Simulation summary

Calculations on Pb5S3Te2 [I4/mmm] (-0.75% biaxial strain in the (110) plane) with LDA yield a lattice constant a of 4.305 Å, a lattice constant c of 30.02 Å, a density of 8.284 g/cm³, a mean distance to the nearest neighbour of 2.904 Å, a shortest distance from Te to its first shell of neighbours of 3.044 Å and a longest distance from Te to its first shell of neighbours of 3.222 Å.

With GGA-PBEsol, we obtain for Bi2RuFeO6 [R3] (-0.5% biaxial strain in the (0001) plane) a strain normal to the (0001) plane of 0.930 %.

With r²SCAN, we obtain for In3AlN4 [Cmmm] a lowest optical phonon at the zone centre (negative if imaginary) of 104.5 cm⁻¹.

With PET-OMat-S (machine-learned potential), we obtain for Ta2As3P [Cm] (-2% uniaxial strain along [001]) a volume of 18 Å³/atom.